formula  symmetry  functional  result
Cu3MnSe4  P-43m  r2SCAN  μ_0M 0.13 T; spin polarization of the density of states at the Fermi level 100 %
Ni(NO3)2·2H2O  P2_1/c  r²SCAN+U+rVV10  μ_0M 0.17 T
Fe7Ni  I4/mmm  r2SCAN  μ_0M 2.48 T; spin polarization of the density of states at the Fermi level -32 %
La12Co6Ga  Im-3  r2SCAN  μ_0M 0.016 T; spin polarization of the density of states at the Fermi level -8 %
FeNi4Rh4  I4/mmm  r2SCAN  μ_0M 0.98 T; spin polarization of the density of states at the Fermi level -30 %
Sr4CuFe3O12  Im-3m  r²SCAN+U  μ_0M 0.51 T; spin polarization of the density of states at the Fermi level -35 %
BaCaAmSbO6  C2/c  r2SCAN  μ_0M 0.47 T
YB  P4/mmm  r2SCAN  μ_0M 0.062 T; spin polarization of the density of states at the Fermi level -2 %